Calculated properties

Task: estimate the DFT (PBEsol) result for sulfur substituting for oxygen (SO) (3-fold site) in Y6BiO12 (space group R-3, no. 148) (8.33% S substitution).
Answer: DOS within ~0.4 eV of EF 0.318 states/eV per atom

Q: What does SG4 give for a neutral nickel-on-platinum antisite defect (NiPt) in La3Pt2NiIn3 (space group P31m, no. 157) (27-atom host supercell)?
A: The DOS within ~0.4 eV of EF is 0.696 states/eV per atom.

Task: estimate the r2SCAN+D3(BJ) result for Pd3Nb6S17Br (space group Cm, no. 8).
Answer: DOS within ~0.4 eV of EF 0.169 states/eV per atom

Q: What does DFT (PBEsol) give for manganese substituting for cobalt (MnCo) (site 5 of 7) in Co7Ni2Cu (space group P3m1, no. 156) (3.57% Mn substitution)?
A: The DOS within ~0.4 eV of EF is 1.013 states/eV per atom, the spin polarisation of the electronic states near the Fermi level is -45.80 %, the total spin magnetic moment of the cell is 50.39 μB and the largest local magnetic moment (spin contribution) is 2.418 μB.

Q: What does DFT (PBEsol) give for antimony substituting for silicon (SbSi) in BaIr4Si4 (space group I4/m, no. 87) (1 in every 12 substituted)?
A: The DOS within ~0.4 eV of EF is 0.302 states/eV per atom.

Task: estimate the rev-vdW-DF2 result for Nb substituting for Ru in Ru2Al3 (space group I4/mmm) (1 in 10).
Answer: DOS within ~0.4 eV of EF 0.312 states/eV per atom

Task: estimate the hybrid DFT (HSE06) result for a neutral missing nitrogen atom (VN) (next to 1 Hf and 5 Ti) in HfTi4NbN6 (space group Pm, no. 6) (24-atom host supercell).
Answer: DOS within ~0.4 eV of EF 0.310 states/eV per atom

Q: What does SOGGA11 give for a neutral Sr vacancy in Sr2CaPd3Sb4 (space group P-4m2) (30-atom cell)?
A: The DOS within ~0.4 eV of EF is 0.429 states/eV per atom.

Q: What does vdW-DF3-opt1 give for Au substituting for Cu in La2Cu2O5 (space group Pbam) (1 in 8)?
A: The DOS within ~0.4 eV of EF is 0.239 states/eV per atom.

Task: estimate the DFT (r2SCAN) result for a neutral O interstitial in Y3ZnAl2 (space group P4/mmm) (24-atom cell).
Answer: DOS within ~0.4 eV of EF 0.468 states/eV per atom

Task: estimate the DFT (r2SCAN) result for NbWNi2Ge2 (space group Pmn21, no. 31).
Answer: DOS within ~0.4 eV of EF 0.475 states/eV per atom and ΔH_mix relative to NbNiGe (Pnma) and WNiGe (Pnma) -12.00 meV atom⁻¹

Q: What does hybrid DFT (HSE06) give for hafnium substituting for titanium (HfTi) in Ti2GaN (space group P63/mmc, no. 194) (1 in every 16 substituted)?
A: The DOS within ~0.4 eV of EF is 0.312 states/eV per atom.